First-principles data

With PBEsol, we obtain for tetragonal Os₄FeGa₅ (P4/mmm, tetragonal) (+1.6% biaxial strain in the (110) plane) a D(E) averaged from about 0.2 eV below to about 0.2 eV above E_F of 0.879 states/eV per atom, a spin polarisation of the electronic states near the Fermi level of -17.61 %, a maximum site-projected spin moment of 1.265 μ_B and an average in-plane normal stress (+ tensile, − compressive) of 6.176 GPa. Calculations on orthorhombic Ca₂CoZn₂ (Immm, orthorhombic) with PET-OMat-S (machine-learned potential) yield a polycrystalline shear modulus in the Voigt-Reuss-Hill approximation of 19.03 GPa, an isotropic Young's modulus in the Voigt–Reuss–Hill (VRH) scheme of 50.04 GPa, a ν_VRH of 0.315, a longitudinal wave velocity of the polycrystalline aggregate of 4.133 km/s, a transverse sound velocity v_t of the polycrystalline aggregate of 2.149 km/s and a θ_D from elastic constants of 256.5 K.